We ran DFT-HSE06 on CaTi4O9 (P4/n) and found that its calculated energy gap is 4.2 eV.

When Pb2PtO4 (Pbam) is calculated with r²SCAN, on the structure from r²SCANh, of the electrons alone, at long wavelengths, the n (r²SCAN) is 2.542 and the birefringence Δn (r2SCAN) is 0.174.

We ran Eliashberg theory (on r²SCAN's linear response, with PBEsol's spin-orbit correction) on Sc2GaSn3 (I41/amd) and found that its λ⟨ω²⟩ (r2SCAN, with any SOC correction) is 110 meV² and its logarithmic average phonon frequency ω_log in r2SCAN, including any spin-orbit correction is 12.4 meV.

We ran DFT-r2SCAN on a Ba3GeO4(110) slab (Pmn21) (remark: perhaps lowered by a distortion) and found that its surface energy σ is 0.5 J/m^2.

When CdInSbTe (R3m) is calculated with r²SCAN+rVV10, the a-axis lattice thermal conductivity at 300 K (r2SCAN, phonon BTE) is 5.47 W/(m·K), the κ_lat,b (300 K, BTE, r2SCAN) is 5.47 W/(m·K), the r2SCAN BTE lattice thermal conductivity along c at 300 K is 5.23 W/(m·K), the phonon MFP at 50% of cumulative κL at 300 K from the Boltzmann transport equation with r2SCAN is 102.9 nm, the isotopically pure average lattice thermal conductivity at 300 K (r2SCAN, BTE) is 5.44 W/(m·K) and the four-phonon scattering fraction for heat-carrying modes at 300 K from the Boltzmann transport equation with r2SCAN is 25.6 %.

When chalcopyrite ZGP is calculated with derived from AMSET without the carriers' screening of phonons (r²SCAN's bands fitted to HSE06's, with spin-orbit coupling), and from the phonons' Boltzmann equation (r²SCAN+rVV10), the figure of merit zT at 900 K and optimal electron doping, with κl scaled from its 300 K value is 0.429.

When a Cu3Au-type TiIr3(111) slab is calculated with DFT-r2SCAN, the surface energy σ is 2.7 J/m^2.

Experiment gives Cr2B (phase not stated) a work function of 2.58 eV (298 K). We ran DFT-r2SCAN on a tetragonal dichromium boride(111) slab (non-spin-polarized) and found that its work function Φ is 4.4 eV.

When Ba2NdSbO6 (R-3) is calculated with DFT-HSE06 (remark: 4f levels left out), the calculated energy gap is 5.7 eV.

We ran r²SCAN+rVV10 on an orthorhombic zinc tin nitride(210) slab (Pna21) and found that its surface energy σ is 1.9 J/m^2.

We ran Boltzmann equation in r²SCAN+rVV10, with Bi's mass set to 40 on Ca2BiO2(AsO4) (Cmc21) (temperature: 300, mass of: Bi, mass: 40.0) and found that its κl,avg (300 K, BTE, r2SCAN, mass of one element modified) is 2.42 W/(m·K), its phonon thermal conductivity κph in the highest-κ direction at 300 K, from the Boltzmann equation with r2SCAN and a modified mass for one element is 3.45 W/(m·K), its smallest principal component of the lattice thermal conductivity tensor at 300 K from the Boltzmann transport equation with r²SCAN and a modified mass for one element is 1.52 W/(m·K), its ratio of maximum to minimum directional lattice thermal conductivity at 300 K from the Boltzmann transport equation with r2SCAN and an altered atomic mass for one element is 2.27, its r2SCAN BTE isotope-pure κph at T = 300 K, averaged over directions, with one element assigned a different mass is 2.43 W/(m·K) and its average phonon linewidth-to-frequency ratio at 300 K from the r2SCAN Boltzmann transport equation with the mass of one element modified is 2.74 %.

We ran DFT-r2SCAN on Zr3TlO (Cmcm) and found that its ΔHf is -1.2 eV/atom.

We ran DFT-r2SCAN on Pb3Zn2O8 (C2/m) and found that its calculated energy gap is 0.4 eV.

When MgZn2Se3 (Cc) is calculated with HSE06, on the structure from r²SCANh, of the electrons alone, at long wavelengths, the HSE06 refractive index is 2.317 and the HSE06-calculated refractive-index anisotropy Δn is 0.008.

When Ti3SiO (Cmcm) is calculated with DFT-PBEsol, the smallest principal value of the phonon-limited resistivity tensor at 300 K is 26.99 uOhm cm, the ρ_max/ρ_min over crystal directions is 2.45, the phonon-limited electrical resistivity at 77 K from the Ziman formula is 2.85 uOhm cm, the temperature coefficient of resistivity (TCR) due to electron-phonon scattering at 300 K is 0.423 % per K, the Drude scattering time τ at 300 K is 14.2 fs and the DFT-PBEsol intraband plasma frequency is 3.12 eV.

We ran DFT-r2SCAN on CaMo5O8 (P21/c) and found that its shear elastic modulus is 87 GPa and its Young's modulus E is 225 GPa.